r2SCAN run on InP (indium monophosphide) (F4̄3m, No. 216), In on P's site at the P core of the 90° Shockley partial, Burgers vector 1/6⟨112⟩, line along ⟨110⟩, glide plane (111), core structure: glide set, with the double-period reconstruction, one defect per 16.7 Å of line (remark: this method missed its lab check in Si) finished: binding energy to the dislocation (positive if they attract, Fermi level at mid-gap, charge 0 at the core and +1 in the bulk) = 2.05 eV, binding energy to the dislocation (positive if they attract, charge 0) = 2.03 eV, binding energy to the dislocation (positive if they attract, charge -1) = 2.12 eV, binding energy to the dislocation (positive if they attract, charge -2) = 2.31 eV
HSE06 on r2SCAN geometries run on GaAs (gallium monoarsenide) (F4̄3m, No. 216), Ni on Ga's site at the As core of the 30° Shockley partial, Burgers vector 1/6⟨112⟩, line along ⟨110⟩, glide plane (111), core structure: glide set, with its core atoms paired along the line, one defect per 16.0 Å of line (remark: the same calculation in r2SCAN missed its lab check in Si; includes the potential of a charged line, which depends on the cell) finished: binding energy to the dislocation (positive if they attract, charge -1) = 0.64 eV
HSE06 on r2SCAN geometries run on SiC (carborundum) (F4̄3m, No. 216), P on C's site at the Si core of the 30° Shockley partial, Burgers vector 1/6⟨112⟩, line along ⟨110⟩, glide plane (111), core structure: glide set, with its core atoms paired along the line, one defect per 12.3 Å of line (remark: the same calculation in r2SCAN missed its lab check in Si) finished: binding energy to the dislocation (positive if they attract, Fermi level 0.77 eV above the valence band) = 0.97 eV, binding energy to the dislocation (positive if they attract, Fermi level 2.23 eV above the valence band) = 0.97 eV
HSE06 on r2SCAN geometries run on GaSb (gallium(III) antimonide) (F4̄3m, No. 216), Cd on Ga's site at the Ga core of the 30° Shockley partial, Burgers vector 1/6⟨112⟩, line along ⟨110⟩, glide plane (111), core structure: glide set, with its core atoms paired along the line, one defect per 17.3 Å of line (remark: the same calculation in r2SCAN missed its lab check in Si; includes the potential of a charged line, which depends on the cell; an electronic state is unsure) finished: binding energy to the dislocation (positive if they attract, Fermi level 0.1 eV above the valence band) = 0.52 eV, binding energy to the dislocation (positive if they attract, Fermi level 0.69 eV above the valence band) = 0.18 eV
PBEsol run on Zr (zirconium) (P6₃/mmc, No. 194), Zr vacancy at the prismatic ⟨a⟩ edge dislocation, slip vector 1/3⟨11-20⟩, slip plane (11̄00), dislocation line parallel to [0001], linear defect density 1 per 10.2 Å (remark: the same calculation in r2SCAN missed its lab check in other metals) finished: binding energy to the dislocation (positive if they attract) = 1.58 eV
HSE06 on r2SCAN geometries run on Si (elemental silicon) (Fd3̄m, No. 227), interstitial Ag at the Lomer edge dislocation, Burgers vector 1/2⟨110⟩, line along ⟨110⟩, glide plane (001), core structure: 5/7 ring, one defect per 15.4 Å of line (remark: the same calculation in r2SCAN missed its lab check; the crystal between the cell's cores is strongly sheared) finished: binding energy to the dislocation (positive if they attract, charge +1) = 1.27 eV
HSE06 on r2SCAN geometries run on C (carbon) (Fd3̄m, No. 227), interstitial H at the Lomer edge dislocation, Burgers vector 1/2⟨110⟩, line along ⟨110⟩, glide plane (001), core structure: 5/7 ring, one defect per 10.1 Å of line (remark: the same calculation in r2SCAN missed its lab check in Si; the crystal between the cell's cores is strongly sheared) finished: binding energy to the dislocation (positive if they attract, Fermi level 0.03 eV above the valence band) = 3.14 eV, binding energy to the dislocation (positive if they attract, Fermi level 4.49 eV above the valence band) = 4.96 eV
dielectric-dependent r2SCAN hybrid on r2SCAN geometries run on GaP (F-43m), interstitial Cu at the Ga core of the Lomer edge dislocation, Burgers vector 1/2⟨110⟩, line along ⟨110⟩, glide plane (001), core structure: 5/7 ring, one defect per 15.4 Å of line (remark: the same calculation in r2SCAN missed its lab check in Si; may be much too strong, as the cell's other dislocations add to the shear; includes the potential of a charged line, which depends on the cell; the crystal between the cell's cores is strongly sheared) finished: binding energy to the dislocation (positive if they attract, charge +1) = 1.06 eV